amorphous phase of In-Ga-Zn-O with 4:1:1 cation stoichiometry, In atom (neighbours O at 2.04, 2.07, 2.10, 2.23 and 2.30 Å; nearest metal Ga at 3.26 Å; 2.69 Å from the defect) at interstitial H (charge 0; as H on metal; nearest metals In at 2.2 Å, In at 2.6 Å, Ga at 2.6 Å, In at 2.7 Å and In at 3.0 Å) / HSE06 on r2SCAN geometries (remark: a learned potential made the glass; the structure isn't a minimum in HSE06; this form is never the stable one in HSE06) / spin-up minus spin-down s-electron count in the atomic PAW sphere: -0.003 electrons / p component of the local spin magnetization in the PAW sphere: -0.003 electrons / spin-up minus spin-down d occupation in the atom's PAW sphere: -0.001 electrons